Calculated properties

When SrB₂S₄ (P2₁/c) is calculated with r²SCAN, the compression modulus is 51 GPa.
When Sc₂C (R-3m) is calculated with r2SCAN+D4, the ρ is 3.21 g/cc, the energy relative to competing phases is -66 meV per atom and the Fermi-level density of states is 0.54 per eV per atom.
When Ce4Si3 (I-43d) is calculated with PBEsol, the Hubbard-I f-to-conduction-band excitation energy is 1.3 eV.
When SrB2O4 (Pbcn) is calculated with HSE06, the calculated lowest direct bandgap is 6.84 eV, the calculated band gap with SOC is 6.73 eV, the ρ is 3.30 g/cc and the energy relative to competing phases is 7 meV per atom.
We ran the study of doping limits (r2SCAN, against HSE06's band edges) on YTa₃N₆ (P2₁/m) and found that its n-type Fermi-level pinning position below the conduction band edge is -0.20 eV, its p-type pinning level E_pin − E_VBM is 1.23 eV and its larger of the n-type and p-type doping limits is 1.23 eV.
When LiCdZn7GaSe8S2 (P2/m) is calculated with r2SCAN+rVV10, the magnetic moment per atom is 0.00 μ_B/atom.
When the NaBi₂Te₄ (0001) surface (R-3m) is calculated with r2SCAN+rVV10, the surface energy γ is 0.19 J m-2.
We ran r2SCAN+rVV10 on Ta₂CSeS (P6₃mc) and found that its V/N is 16.4 A^3/atom.